Simulation summary

1. IrNi(1 0 0) surface in I41/amd, tetragonal, slab thickness = 5.4 Å: r2SCAN average nearest-neighbor distance 2.523 Å, separation of the film's two opposite outermost atomic planes 3.505 Å, minimum distance between any two atoms 2.520 Å
2. Mo2Co3Si4(0 1 0) surface in Imm2, orthorhombic, slab thickness = 5.8 Å: r2SCAN average nearest-neighbor distance 2.284 Å, separation of the film's two opposite outermost atomic planes 3.850 Å, minimum distance between any two atoms 2.208 Å
3. SrNi2Si2 in I4/mmm, (101) surface, 7.5 Å film: r2SCAN average nearest-neighbor distance 2.365 Å, separation of the film's two opposite outermost atomic planes 6.163 Å, minimum distance between any two atoms 2.186 Å
4. CaLa2Zn(0 0 1) surface in Immm, orthorhombic, slab thickness = 6.1 Å: r2SCAN average nearest-neighbor distance 3.102 Å, separation of the film's two opposite outermost atomic planes 4.828 Å, minimum distance between any two atoms 3.039 Å
5. Ba2MgAs2(1 0 0) surface in Cmc21, orthorhombic, slab thickness = 9.1 Å: HSE06 average nearest-neighbor distance 2.850 Å, separation of the film's two opposite outermost atomic planes 7.224 Å, minimum distance between any two atoms 2.581 Å
6. IrPd5(11-20) surface in P-6m2, hexagonal, slab thickness = 6.8 Å: r2SCAN average nearest-neighbor distance 2.628 Å, separation of the film's two opposite outermost atomic planes 5.508 Å, minimum distance between any two atoms 2.484 Å
7. α-Rb2Te in Pnma, (010) surface, 5.5 Å film: HSE06 average nearest-neighbor distance 3.475 Å, separation of the film's two opposite outermost atomic planes 3.345 Å, minimum distance between any two atoms 3.469 Å
8. AgInBi(1 0 0) surface in Immm, orthorhombic, slab thickness = 8.3 Å: r2SCAN average nearest-neighbor distance 2.869 Å, separation of the film's two opposite outermost atomic planes 6.582 Å, minimum distance between any two atoms 2.798 Å
9. Pd2Au3In2(0 0 1) surface in C2/m, monoclinic, slab thickness = 13.2 Å: r2SCAN average nearest-neighbor distance 2.787 Å, separation of the film's two opposite outermost atomic planes 11.88 Å, minimum distance between any two atoms 2.778 Å
10. Zr8Sn(1 1 0) surface in I4/mmm, tetragonal, slab thickness = 13.6 Å: r2SCAN average nearest-neighbor distance 3.091 Å, separation of the film's two opposite outermost atomic planes 11.26 Å, minimum distance between any two atoms 3.045 Å
11. Nb3W2Mo4(10-10) surface in P-3m1, trigonal, slab thickness = 3.9 Å: r2SCAN average nearest-neighbor distance 2.497 Å, separation of the film's two opposite outermost atomic planes 2.441 Å, minimum distance between any two atoms 2.302 Å
12. MgIn6Sn2(11-20) surface in P-3m1, trigonal, slab thickness = 10.3 Å: PBEsol average nearest-neighbor distance 3.134 Å, separation of the film's two opposite outermost atomic planes 7.859 Å, minimum distance between any two atoms 3.047 Å
13. Co3Pt(1 0 0) surface in I4/mmm, tetragonal, slab thickness = 5.4 Å: PBEsol average nearest-neighbor distance 2.496 Å, separation of the film's two opposite outermost atomic planes 3.600 Å, minimum distance between any two atoms 2.427 Å
14. lacunar spinel V4GeSe8(0 0 1) surface, slab thickness = 15.1 Å: PBEsol average nearest-neighbor distance 2.407 Å, separation of the film's two opposite outermost atomic planes 12.91 Å, minimum distance between any two atoms 2.351 Å
15. Y2IrGa3(10-10) surface in P63/mmc, hexagonal, slab thickness = 4.7 Å: r2SCAN average nearest-neighbor distance 2.768 Å, separation of the film's two opposite outermost atomic planes 3.610 Å, minimum distance between any two atoms 2.590 Å
16. MgIn3Sn2, (010) surface slab, ≈14-Å-thick layer with the outermost Sn substituted by Sb, indices in the ordered crystal's lattice basis: PBEsol average nearest-neighbor distance 3.128 Å, thickness d from the bottommost to the topmost atom 12.07 Å, nearest-neighbour distance from a substitution site to the rest of the slab 3.029 Å
17. Rb2CdFCl3(1 0 0) surface in Immm, orthorhombic, slab thickness = 11.1 Å: HSE06 average nearest-neighbor distance 2.690 Å, separation of the film's two opposite outermost atomic planes 9.581 Å, minimum distance between any two atoms 2.146 Å
18. CaAuIn2 in Cmcm, (001) surface, 11.3 Å film: r2SCAN average nearest-neighbor distance 2.919 Å, separation of the film's two opposite outermost atomic planes 10.86 Å, minimum distance between any two atoms 2.809 Å
19. Zr2TaFe(1 1 0) surface in P4mm, tetragonal, slab thickness = 8.8 Å: r2SCAN average nearest-neighbor distance 2.668 Å, separation of the film's two opposite outermost atomic planes 6.709 Å, minimum distance between any two atoms 2.450 Å
20. Ir3Se2Te4 in C2/m, (110) surface, 7.7 Å film: r2SCAN average nearest-neighbor distance 2.484 Å, separation of the film's two opposite outermost atomic planes 7.333 Å, minimum distance between any two atoms 2.332 Å
21. CsC(0 1 0) surface in Pnma, orthorhombic, slab thickness = 7.4 Å: r2SCAN average nearest-neighbor distance 2.191 Å, separation of the film's two opposite outermost atomic planes 6.159 Å, minimum distance between any two atoms 1.260 Å
22. La4Ag3Cu(1 1 0) surface in P4/mmm, tetragonal, slab thickness = 13.1 Å: r2SCAN average nearest-neighbor distance 3.101 Å, separation of the film's two opposite outermost atomic planes 10.90 Å, minimum distance between any two atoms 2.943 Å
23. Ga3As2Sb(1 1 0) surface in Cmc21, orthorhombic, slab thickness = 12.1 Å: HSE06 average nearest-neighbor distance 2.473 Å, separation of the film's two opposite outermost atomic planes 11.50 Å, minimum distance between any two atoms 2.399 Å
24. IrSnS4 in C2/m, monoclinic, free-standing 2D crystal, 2L: r²SCAN+D3(BJ) average nearest-neighbor distance 2.385 Å, thickness d from the bottommost to the topmost atom 8.184 Å, mean interlayer distance 5.426 Å